Simulation summary

Ta3Sb (space group Pm-3m) / rSCAN (remark: doubtful) / DOS near E_F (about ±0.2 eV): 0.244 states/eV per atom / mean magnitude of the group velocity on the Fermi surface: 3.707 10⁵ m/s
V2CO (space group P4/mmm) / r2SCAN+SOC (remark: not the ground state; doubtful) / DOS near E_F (about ±0.2 eV): 0.608 states/eV per atom / maximum site-projected spin moment: 2.050 μ_B / largest magnitude of the atomic orbital moment μ_L: 0.033 μ_B
NbWAu2 (space group Pmmm) / DFT (PBEsol) / DOS near E_F (about ±0.2 eV): 0.860 states/eV per atom / mean magnitude of the group velocity on the Fermi surface: 4.489 10⁵ m/s / Hill shear modulus: 79.51 GPa / Young's modulus (Voigt–Reuss–Hill average): 214.0 GPa / intraband plasma frequency ω_p (isotropic average): 6.449 eV / directionally averaged resistivity–mean free path product: 7.096 10⁻¹⁶ Ω m²
Y2TiIn2 (space group Immm), on the lattice of Y2ScIn2 / hybrid DFT (HSE06) / DOS near E_F (about ±0.2 eV): 0.400 states/eV per atom / spin polarization around the Fermi energy: 26.24 % / maximum site-projected spin moment: 1.564 μ_B
VIr2Rh (space group P4/mmm), +2% biaxial strain in the (110) plane / DFT (r2SCAN) / DOS near E_F (about ±0.2 eV): 0.511 states/eV per atom / mean magnitude of the group velocity on the Fermi surface: 5.060 10⁵ m/s / strain-induced change in total energy: 23.24 meV/atom / average in-plane stress (tensile positive): 13.04 GPa
VTa3 (space group P4/mmm), on the lattice of VW3 / hybrid DFT (HSE06) / DOS near E_F (about ±0.2 eV): 1.099 states/eV per atom / mean magnitude of the group velocity on the Fermi surface: 5.931 10⁵ m/s
tantalum diantimonide (space group P4/nmm), lattice fixed to that of HfSb2 / HISS / DOS near E_F (about ±0.2 eV): 0.485 states/eV per atom
Ca3CoO6 (space group C2/m) / r2SCAN+rVV10 / DOS near E_F (about ±0.2 eV): 0.509 states/eV per atom / spin polarization around the Fermi energy: -99.98 % / maximum site-projected spin moment: 1.702 μ_B
VMoNbS6 (space group Cm), under biaxial strain of -2% in the (001) plane / HSE06+D3(BJ) / DOS near E_F (about ±0.2 eV): 0.048 states/eV per atom / strain-induced change in total energy: 12.97 meV/atom / average in-plane stress (tensile positive): -6.461 GPa
CdRhNiPb (space group F-43m) / DFT (LDA) / DOS near E_F (about ±0.2 eV): 0.750 states/eV per atom / mean magnitude of the group velocity on the Fermi surface: 4.673 10⁵ m/s
dhcp palladium, +1.6% axial strain in the [11-20] direction / DFT (LDA) / DOS near E_F (about ±0.2 eV): 2.198 states/eV per atom / mean magnitude of the group velocity on the Fermi surface: 2.354 10⁵ m/s
Hf2Mo (space group Cmcm) / DFT (LDA) / DOS near E_F (about ±0.2 eV): 1.122 states/eV per atom
LaV2Si2C (space group P4/mmm), on the lattice of LaMo2Si2C / rVV10 / DOS near E_F (about ±0.2 eV): 0.778 states/eV per atom
YPdSi2 (space group R-3m), on the lattice of YPdGe2 / vdW-DF3-opt1 / DOS near E_F (about ±0.2 eV): 0.379 states/eV per atom / mean magnitude of the group velocity on the Fermi surface: 5.989 10⁵ m/s
CaYIr2Ga (space group Imm2), sheared by +1.5% between the [001] and [100] axes / optB88-vdW / DOS near E_F (about ±0.2 eV): 0.542 states/eV per atom
Ti2CuPtGa2 (space group P-6m2) / DFT (PBEsol) / DOS near E_F (about ±0.2 eV): 0.760 states/eV per atom / Hill shear modulus: 67.96 GPa / Young's modulus (Voigt–Reuss–Hill average): 178.4 GPa / c11: 295.9 GPa / c12: 132.5 GPa / c13: 97.11 GPa